Computed values

According to PBEsol, a Mn-on-vanadium substitution (Mn$_\text{V}$) (site 4 of 4) in HfV$_8$Mo$_3$ (P3m1, trigonal) (1 in 24) has a near-Fermi-level density of states (DOS, window half-width ≈ 0.4 eV) of 0.845 states/eV per atom.